{"compound": "bare (111)-oriented copper surface", "system": "C atom (in C2H5Zn; bonded to 3 H and C) of reacted ZnEt2 (split into C2H5Zn (on Cu) and C2H5 (on Cu)), surface coverage 0.67 nm⁻²", "method": "r2SCAN+rVV10", "remark": "other products may be lower", "shortest C-H bond distance [angstrom]": 1.09, "longest C-H bond distance [angstrom]": 1.10, "internuclear distance of the carbon-carbon bond [angstrom]": 1.53, "perpendicular height above the outermost heavy atom of the adsorbate-free substrate [angstrom]": 4.0}
{"compound": "β-Si3N4", "system": "Na substitutional on Si, direction-averaged, defect charge -3, carrier-phonon scattering not included", "method": "PBEsol (partly with r2SCAN force constants) + T-matrix and Boltzmann transport", "remark": "the same calculation in r2SCAN missed its lab check on dopants that give free carriers; the defect's scattering is probably a little low; rough, as it's largely extrapolated to long waves; this method makes the pure crystal's conductivity far too high", "lattice thermal conductivity at 300 K for a defect concentration of 1 × 10²¹ cm⁻³ [W/(m·K)]": 17.2}
{"compound": "MoOBr2 adspecies on the Si termination of tetragonal MoSi2(112)", "method": "rev-vdW-DF2", "remark": "some starts fell apart, so it may be short-lived", "ΔZPE of adsorption [eV]": 0.03, "sum of net atomic Bader charges over the adsorbate [e]": -1.57, "ΔWF on adsorption, 1.24 nm² per adsorbate [eV]": 0.39, "harmonic ν_max of the adsorbate [cm^-1]": 658}
{"compound": "I_Rh defect 4.0 Å below the Rh(110) surface", "method": "rev-vdW-DF2", "remark": "this method missed its lab check on pure metals", "E_f(I_Rh) vs. HI(g) − 0.5 H2(g) and solid Rh [eV]": 2.10, "E_segr from a like site at 5.2 Å depth to this site (negative if exothermic) [eV]": -0.11}